Simulation summary

Within r2SCAN meta-GGA, a neutral nitrogen-site vacancy in hexagonal Ca₃AlN₃ in P6₃/m (at the N-rich extreme) is found to have a defect formation energy of 2.4 eV.
Within r2SCAN+rVV10, a neutral Sc vacancy in ScIn3S6 in R3 (Sc-rich) is found to have a defect formation energy of 8.0 eV.
A neutral niobium-site vacancy in orthorhombic NbCoGe in Pnma (at the Nb-rich extreme) was studied in r2SCAN meta-GGA, where its defect formation energy equals 2.8 eV.
Within r2SCAN+rVV10, a neutral selenium-site vacancy in rhombohedral ScInSe₂ in R3̄m (at the Se-rich extreme) is found to have a defect formation energy of 3.5 eV.
A neutral nitrogen-site vacancy in rhombohedral Ga₂Zr₅N₃ in R3̄m (at the N-rich extreme) was studied in r2SCAN meta-GGA, where its defect formation energy equals 3.9 eV.
Within r2SCAN meta-GGA, a neutral nitrogen-site vacancy in hexagonal Hf₂ZrN in P6₃/mmc (at the N-rich extreme) is found to have a defect formation energy of 3.6 eV.
Within r2SCAN meta-GGA, a neutral iron-site vacancy in tetragonal ScFe₄Al₈ in I4/mmm (at the Fe-rich extreme) is found to have a defect formation energy of 1.9 eV.
A neutral oxygen-site vacancy in calcite-type TiBO₃ (at the O-rich extreme) was studied in r2SCAN meta-GGA, where its defect formation energy equals 6.7 eV.
Within r2SCAN meta-GGA, a neutral nitrogen-site vacancy in antiperovskite Ti₃InN (at the N-rich extreme) is found to have a defect formation energy of 4.0 eV.
Within HSE06 hybrid DFT, a neutral tellurium-site vacancy in monoclinic Cu₂ZnGeTe₂S₂ in C2 (at the Te-rich extreme) is found to have a defect formation energy of 1.4 eV.
A neutral oxygen-site vacancy in monoclinic HfZrO₄ in P2₁ (at the O-rich extreme) was studied in r2SCAN meta-GGA, where its defect formation energy equals 6.4 eV.
A neutral silver-site vacancy in monoclinic K₂Ag₄S₃ in C2/m (at the Ag-rich extreme) was studied in r2SCAN meta-GGA, where its defect formation energy equals 0.1 eV.
A neutral O vacancy in SnGeO4 in P-421m (O-rich) was studied in HSE06 hybrid DFT, where its defect formation energy equals 4.2 eV.
Within r2SCAN+U, a neutral Ni vacancy in Ni5ZrO4(BO3)2 in Pmc21 (Ni-rich) is found to have a defect formation energy of 1.8 eV.
Within r2SCAN+rVV10, a neutral cadmium-site vacancy in monoclinic HgCd₂Te₃ in Cc (at the Cd-rich extreme) is found to have a defect formation energy of 2.3 eV.
A neutral oxygen-site vacancy in monoclinic Al₂Ge₂O₇ in C2/c (at the O-rich extreme) was studied in r2SCAN meta-GGA, where its defect formation energy equals 3.5 eV.